Calculated properties

According to r2SCAN, CsCl-type NiBe has a density of states at the Fermi level of 0.53 per eV per atom.
According to r2SCAN, CoNi (P$\bar{3}$m1, #164) has a volume-normalised absorption cross-section of a small spherical particle in water over 400–700 nm of 11 μm²/μm³ and a volume-normalised absorption cross-section of a small spherical particle in water over 700–1350 nm of 3.5 μm²/μm³.
At the r2SCAN level, YNi$_2$As$_2$ (I4/mmm, #139) shows an average partial charge on yttrium by Bader partitioning of 1.73 e, an average partial charge on nickel by Bader partitioning of -0.12 e and an average partial charge on arsenic by Bader partitioning of -0.74 e.
According to r2SCAN, ScCo$_2$IrB (P4/mmm, #123) has a Co–B nearest-neighbor distance of 1.96 angstrom, an Ir–B nearest-neighbor distance of 2.03 angstrom and a Sc–Ir nearest-neighbor distance of 2.78 angstrom.
At the r2SCAN level, Sc$_5$InGa$_3$ (P6$_3$/mcm, #193) shows a ΔH$_f$ of -0.56 eV atom⁻¹.
At the r2SCAN level, V$_2$Pd$_8$Ga (C2/m, #12) shows a Drude plasma energy ħΩ_p of 2.24 eV, an rms electron group velocity at E$_F$ of 1.95 ×10⁵ m/s, a figure of merit ρ$_{0λ}$ of 21.1 ×10⁻¹⁶ Ω m², a plasma frequency along the direction where it is lowest of 2.06 eV, a maximum plasma frequency of 2.36 eV and an electrical resistivity times electron mean free path (ρ·λ) for transport along the best axis of 18.7 ×10⁻¹⁶ Ω m².
According to r2SCAN+rVV10, Sr$_3$Ag$_2$Sb$_4$ (C2/m, #12) has an interband ε$_2$ at 0.5 eV of 34, an interband ε$_2$ at 0.75 eV of 35, an interband ε$_2$ at 1 eV of 23, an interband ε$_2$ at 1.25 eV of 19, an interband ε$_2$ at 1.5 eV of 15 and an interband ε$_2$ at 2 eV of 11.
According to r2SCAN, Ta$_3$Mn$_8$Ga (P3m1, #156) has a per-atom electron population of the occupied Ta(5d) states of 4.1, a tantalum 5d band centre (filled states only, Fermi level at zero) of -2.36 eV, a per-atom electron population of the occupied Mn(3d) states of 5.8, a manganese 3d band centre (filled states only, Fermi level at zero) of -2.57 eV, a per-atom electron population of the occupied Ga(4s) states of 1.2 and a gallium 4s band centre (filled states only, Fermi level at zero) of -7.39 eV.
According to r2SCAN, Hf3C2O (C2/m) has a ΔH$_f$ of -1.67 eV atom⁻¹.
According to r2SCAN, CaNi$_5$Ge$_2$ (Immm, #71) has an atomic volume of 13.9 Å³/atom.
According to r2SCAN, InAsO$_4$·H$_2$O (P$\bar{1}$, #2) has a m$_e$* (DOS) of 0.38 m_0, an effective density of states in the conduction band at 300 K of 5.9e+18 per cm³, a spacing of the two lowest CBs of 2.58 eV, a hole effective mass m$_h$* of 4.4 m_0, a hole DOS mass m$_{dh}$ of 5.1 m_0 and a valence band effective density of states N$_v$ at 300 K of 2.9e+20 per cm³.
According to HSE06, LaY$_2$ScSe$_6$ (R3, #146) has a theoretical min. direct gap of 2.91 eV and a theoretical energy gap including spin-orbit interaction of 2.62 eV.